Simulation summary

Compound; Space group; Method; L* (CIELAB colour); a*; Color parameter b*; Chroma (C*_ab)
WTa; Fd3̄m, No. 227; r²SCAN; 79; 0.00; 2; 2
TiV5Ga2; P-4m2; r²SCAN; 80; -2; 1; 2
Zr3RhZn2; P4/mmm; r²SCAN; 81; 0.00; 12; 12
SnIn₄Te₅; I4/mmm, No. 139; r2SCAN+rVV10; 77; -7; -7; 10
B2 AgMg; -; r²SCAN; 89; -6; -6; 9
SrMgPtGa2; Imm2; r²SCAN; 84; -4; 9; 10
Al₄Pt₃PdSr₂; P4̄m2, No. 115; r²SCAN; 84; -2; 5; 5
Ga₄Ir₅W; P4/mmm, No. 123; r²SCAN; 77; 3; 7; 8
Nd₅Sb₃; P6₃/mcm, No. 193; r2SCAN+rVV10; 67; 6; -2; 6
Ir₂CoTa; P4/mmm, No. 123; r²SCAN; 79; 1; -4; 4
PdLaBa₂O₆; Fm3̄m, No. 225; r²SCAN; 50; 1; -12; 12
Tm₅Ge₃C; P6₃/mcm, No. 193; r²SCAN; 71; -1; -4; 5